First-principles data

Within r2SCAN, CsCu2Cl3 in No. 63 (ε_biax = -0.8% in the (001) plane) is found to have an electron effective mass of 0.42 m0.